Q: What does hybrid DFT (HSE06) give for Na at the Hf position in baddeleyite-type hafnium(IV) oxide (overall spin moment 3 μB when the defect charge is +2, 2 μB when it is +1) (remark: the spin is unsure; the same atoms are lower as another defect; the host itself traps this carrier about as well)?
A: The transition level above valence band (+2/+1) is 0.42 eV and the transition level below conduction band (+2/+1) is 5.30 eV.

Q: What does DD-r2SCAN give for Ge at an interstitial site in elemental silicon-I (total magnetization (μB): 1 for q = +1, 0 for q = 0, metastable minimum for q = +1) (remark: one charge is never the lowest (negative U))?
A: The transition level above valence band (+1/0) is 0.33 eV and the transition level below conduction band (+1/0) is 0.81 eV.

Q: What does dielectric-dependent range-separated hybrid r2SCAN give for N vacancy filled by O2 in a freestanding h-BN monolayer (remark: such values missed their lab check)?
A: The transition level above valence band (+1/0) is 1.43 eV, the transition level relative to the vacuum level (+1/0) is -6.42 eV, the transition level above valence band (0/-1) is 3.66 eV and the transition level relative to the vacuum level (0/-1) is -4.19 eV.

Q: What does r2SCAN with HSE06 band edges + a hydrogenic model with r2SCAN's band mass give for H at the Si position in beta-moly disilicide (remark: an unsure finite-size correction; a less sure level; this method missed its lab check)?
A: The transition level above valence band (-1/-2) is 0.01 eV, the transition level below conduction band (-1/-2) is 0.53 eV, the transition level above valence band (-2/-3) is 0.02 eV and the transition level below conduction band (-2/-3) is 0.52 eV.

Q: What does r2SCAN with HSE06 band edges give for As at the O position in wurtzite zinc monoxide in #186 (remark: the host's gap may be too narrow; this method missed its lab check)?
A: The transition level above valence band (+1/0) is 1.41 eV, the transition level below conduction band (+1/0) is 1.13 eV, the transition level above valence band (0/-1) is 2.00 eV and the transition level below conduction band (0/-1) is 0.54 eV.
As measured, ZnO (P63mc) has a defect level above the valence band of 115 meV (for As, As-related acceptor, shallower of two, photoluminescence) and a defect level above the valence band of 164 meV (for As, As-related acceptor, deeper of two, photoluminescence).

Q: What does hybrid DFT (HSE06) give for B at the N position in Al3YN4 in #8 (ordered alloy, 2a site coordinated by 2 Al and 2 Y at an average distance of 1.99 Å) (remark: the host's gap may be too narrow)?
A: The transition level above valence band (+4/+2) is 0.93 eV, the transition level below conduction band (+4/+2) is 2.81 eV, the transition level above valence band (0/-1) is 3.55 eV and the transition level below conduction band (0/-1) is 0.19 eV.

Task: estimate the hybrid DFT (HSE06) result for Bi at the Zr position in HfZrO4 (hafnium zirconate) in #2 (ordered phase of the alloy) (remark: spin-orbit coupling matters here, and is left out; the host's gap may be too narrow; this method missed its lab check).
Answer: transition level above valence band (+1/-1) 2.02 eV and transition level below conduction band (+1/-1) 3.43 eV

Task: estimate the hybrid DFT (HSE06) result for interstitial Ti inside the layer in free-standing monolayer 1T-HfS2 (remark: the same atoms are lower as another defect; such values missed their lab check).
Answer: transition level above valence band (+2/+1) 1.25 eV, transition level below conduction band (+2/+1) 0.93 eV, transition level relative to the vacuum level (+2/+1) -5.81 eV, transition level above valence band (+1/0) 1.87 eV, transition level below conduction band (+1/0) 0.31 eV and transition level relative to the vacuum level (+1/0) -5.19 eV

Task: estimate the rev-vdW-DF2 result for Co interstitial impurity inside a free-standing trigonal-prismatic (2H) MoTe2 monolayer (remark: such values missed their lab check).
Answer: transition level above valence band (0/-1) 0.78 eV, transition level below conduction band (0/-1) 0.33 eV, transition level relative to the vacuum level (0/-1) -4.30 eV, transition level above valence band (-1/-2) 2.26 eV, transition level below conduction band (-1/-2) -1.15 eV and transition level relative to the vacuum level (-1/-2) -2.82 eV

Q: What does G0W0 from r2SCAN + r2SCAN relaxation energies give for Mo at an interstitial site in β-gallium sesquioxide in #12 (remark: a lower state may be missing; less sure for a partly filled d or f shell; an unsure finite-size correction; the host's gap may be too narrow; not converged with the cell's size; not checked against measurements)?
A: The transition level above valence band (+6/+5) is 1.09 eV.

Q: What does r2SCAN with HSE06 band edges + a polaron self-interaction correction give for Ga on Hf's site in HfSiO4 in I41/amd (remark: a charge may not be stable; the host's gap may be too narrow; the carriers probably lie mostly on the host's atoms; this method missed its lab check)?
A: The transition level above valence band (0/-1) is 1.23 eV and the transition level below conduction band (0/-1) is 6.01 eV.

Q: What does hybrid DFT (HSE06) give for the Li adatom defect in free-standing monolayer MoSe2 (2H phase) (remark: such values missed their lab check)?
A: The transition level above valence band (+1/0) is 1.42 eV, the transition level below conduction band (+1/0) is 0.55 eV and the transition level relative to the vacuum level (+1/0) is -4.30 eV.

Q: What does hybrid DFT (HSE06) give for C at the S site of a free-standing 2H-phase Janus WSSe monolayer (remark: such values missed their lab check)?
A: The transition level above valence band (+1/0) is -0.24 eV, the transition level below conduction band (+1/0) is 2.47 eV, the transition level relative to the vacuum level (+1/0) is -6.05 eV, the transition level above valence band (0/-1) is 1.41 eV, the transition level below conduction band (0/-1) is 0.83 eV and the transition level relative to the vacuum level (0/-1) is -4.40 eV.

Task: estimate the DD-r2SCAN result for Re on Si's site in beta-Si3N4 in P63/m (net spin 0 μB at charge -1 and 1 μB at charge -2, in a metastable form at charge -2) (remark: one charge is never the lowest (negative U)).
Answer: transition level above valence band (-1/-2) 5.56 eV and transition level below conduction band (-1/-2) 1.39 eV

Task: estimate the hybrid DFT (HSE06) result for Zn at the Sn position in rutile tin(IV) oxide (lowest formation energy configuration for each q) (remark: not checked against measurements).
Answer: transition level above valence band (-1/-2) 1.23 eV, pressure coefficient of the transition level's height above the valence band (-1/-2) -1 meV/GPa and pressure coefficient of the transition level's depth below the conduction band (-1/-2) 56 meV/GPa

Q: What does DD-RSH-CAM give for Sb at the Al position in Al7GaN8 in #8 (ordered-alloy cell, site 4b, N coordination number 4, mean interatomic distance to these N atoms 1.89 Å)?
A: The transition level above valence band (0/-2) is 5.32 eV and the transition level below conduction band (0/-2) is 0.67 eV.